Calculated properties

Task: estimate the DFT (PBEsol) result for the band of the C-H stretch of CH bonded to two C and Ir (4 modes per cell) at the reacting site after the step O-H* + Ir(MeCp)(chd) → O-Ir(chd)* + MeCpH (chd = 1,3-cyclohexadiene) on Q³ α-cristobalite SiO2(101) surface (4.9 SiOH nm⁻²) (supercell cross-section 1.6 nm²) (remark: not checked against measurements; the product may have lower forms; rough, from few k-points).
Answer: I_IR per cell (in-plane, x + y) 9.9 km/mol

Task: estimate the r2SCAN meta-GGA result for a S-on-O substitution next to a Zr-on-Hf substitution in monoclinic hafnium dioxide (space group P2_1/c) (lowest-energy structure taken separately for each charge) (remark: the supercell may bias an open shell's anisotropy; not checked against measurements).
Answer: biaxial strain coefficient of the formation energy ((001) plane, tensile strain positive) in charge state -1, Fermi energy at the valence-band maximum -319 meV/% and first derivative of the defect formation energy with respect to tensile strain, [100] uniaxial stress, q = -1, Fermi level pinned at the top of the valence band -70 meV/%